First-principles data

- FrAsS₃ (space group Immm, no. 71): HSE06 theoretical band gap 2.47 eV
- IrY₅Se₄ (space group I4/mmm, no. 139): r²SCAN Y 4d contribution to N(EF) in states per eV per Y atom 0.65, Ir 5d contribution to N(EF) in states per eV per Ir atom 0.26, Se 4p contribution to N(EF) in states per eV per Se atom 0.055